Within DFT (r2SCAN), rhombohedral FePt2Au (R-3m) is found to have a largest local spin moment inside an integration sphere of 3.30 Bohr magnetons.
monoclinic Li4NiOsO6 (C2) was studied in r²SCAN+U, where its largest local spin moment inside an integration sphere equals 1.62 Bohr magnetons.
trigonal CrTi3S6 (P-31c) was studied in DFT (r2SCAN), where its largest local spin moment inside an integration sphere equals 3.04 Bohr magnetons.
rhombohedral Ba2Ta3WO12 (R-3m) was studied in r²SCAN+U, where its largest local spin moment inside an integration sphere equals 0.46 Bohr magnetons.
Within DFT (r2SCAN), orthorhombic Sc2TiIn (Cmcm) is found to have a largest local spin moment inside an integration sphere of 1.74 Bohr magnetons.
orthorhombic MnIr4Ga3 (Pmmm) was studied in DFT (r2SCAN), where its largest local spin moment inside an integration sphere equals 3.89 Bohr magnetons.
Within DFT (r2SCAN), triclinic Mn2Al3 (P-1) is found to have a largest local spin moment inside an integration sphere of 3.22 Bohr magnetons and an energy change from the most favourable altermagnetic order to the most favourable competing order of -171 meV per magnetic atom.
Within DFT (r2SCAN), hexagonal ScZrSi (P-62m) is found to have a largest local spin moment inside an integration sphere of 0.40 Bohr magnetons.
Within r²SCAN+U, monoclinic Sr3BiMn2Ti2O12 (C2/m) is found to have a largest local spin moment inside an integration sphere of 2.95 Bohr magnetons.
monoclinic Cu2Ge(PO4)2(OH)2·4H2O (P21/c) was studied in r²SCAN+U, where its largest local spin moment inside an integration sphere equals 0.77 Bohr magnetons and its energy change from the most favourable altermagnetic order to the most favourable competing order equals -0.2 meV per magnetic atom.
Ti8Nb2Rh (C2/m) was studied in DFT (r2SCAN), where its largest local spin moment inside an integration sphere equals 0.41 Bohr magnetons.
tetragonal Mo2CoRu (I4/mmm) was studied in DFT (r2SCAN), where its largest local spin moment inside an integration sphere equals 1.12 Bohr magnetons.
Within DFT (r2SCAN), orthorhombic V11Cr (Cmmm) is found to have a largest local spin moment inside an integration sphere of 1.69 Bohr magnetons.
hexagonal Hf6MnAl2 (P-62m) was studied in DFT (r2SCAN), where its largest local spin moment inside an integration sphere equals 2.52 Bohr magnetons.
Within DFT (r2SCAN), monoclinic MnAs4 (C2/m) is found to have a largest local spin moment inside an integration sphere of 3.71 Bohr magnetons.
antiperovskite Mn3IrN (Pm-3m) was studied in DFT (r2SCAN), where its largest local spin moment inside an integration sphere equals 3.18 Bohr magnetons.
Within DFT (r2SCAN), trigonal Fr2LiMnH6 (P-3m1) is found to have a largest local spin moment inside an integration sphere of 1.59 Bohr magnetons.
orthorhombic Mn5Rh6Ga (Immm) was studied in DFT (r2SCAN), where its largest local spin moment inside an integration sphere equals 3.90 Bohr magnetons.
Within r²SCAN+U, tetragonal Ra3VO5 (I4/mcm) is found to have a largest local spin moment inside an integration sphere of 0.72 Bohr magnetons.
Within DFT (r2SCAN), tetragonal ZrMnCuSi2 (I-4m2) is found to have a largest local spin moment inside an integration sphere of 2.76 Bohr magnetons.
tetragonal NaRuO4 (sodium perruthenate) (I41/a) was studied in DFT (r2SCAN), where its largest local spin moment inside an integration sphere equals 0.35 Bohr magnetons.
Within DFT (r2SCAN), LaCo2SbN (Cmcm) is found to have a largest local spin moment inside an integration sphere of 1.20 Bohr magnetons, an average spin splitting in the highest 1 eV of occupied states of 0.041 eV, a splitting between spin-up and spin-down bands averaged over the bottom 1 eV of empty states of 0.073 eV, a highest degree of spin polarisation of an electric current of 9 % and an energy change from the most favourable altermagnetic order to the most favourable competing order of 3.4 meV per magnetic atom.
TlCoVCl6 (C2) was studied in r²SCAN+U+rVV10, where its largest local spin moment inside an integration sphere equals 2.66 Bohr magnetons.
tetragonal GaNbVO6 (P42nm) was studied in r²SCAN+U, where its largest local spin moment inside an integration sphere equals 0.81 Bohr magnetons and its energy change from the most favourable altermagnetic order to the most favourable competing order equals -0.2 meV per magnetic atom.
Within r²SCAN+U, KMnPO4 (P-1) is found to have a largest local spin moment inside an integration sphere of 4.12 Bohr magnetons.
monoclinic Y2ScCrS6 (P21/c) was studied in DFT (r2SCAN), where its largest local spin moment inside an integration sphere equals 2.70 Bohr magnetons and its energy change from the most favourable altermagnetic order to the most favourable competing order equals -0.7 meV per magnetic atom.
tetragonal La12Fe2In3 (I4/mmm) was studied in DFT (r2SCAN), where its largest local spin moment inside an integration sphere equals 2.62 Bohr magnetons.
Within r²SCAN+U+rVV10, monoclinic MnSn2(BO3)2 (C2/m) is found to have a largest local spin moment inside an integration sphere of 4.25 Bohr magnetons.
monoclinic HgVTeO6 (C2/c) was studied in DFT (r2SCAN), where its largest local spin moment inside an integration sphere equals 0.74 Bohr magnetons.
Within DFT (r2SCAN), monoclinic Mg2Rh3O8 (C2/m) is found to have a largest local spin moment inside an integration sphere of 0.53 Bohr magnetons.
Within DFT (r2SCAN), orthorhombic Ag2O(SeO4) (Pnnm) is found to have a largest local spin moment inside an integration sphere of 0.20 Bohr magnetons.
monoclinic Nb3Mn8Al (Cm) was studied in DFT (r2SCAN), where its largest local spin moment inside an integration sphere equals 2.88 Bohr magnetons.